First-principles data

PBEsol predicts that InLiO in P4/mmm (+1.5% biaxial strain in the (001) plane) has a cell volume per atom of 14 Å3/atom.